PbSe, sheet, two layers, parallel, Pb over Se
functional: r2SCAN meta-GGA
remark: doubtful
ionization energy: 6.5 eV

MoSeTe, sheet, two layers, parallel, Te over Se
functional: PBE+D3(BJ)
remark: doubtful
ionization energy: 5.5 eV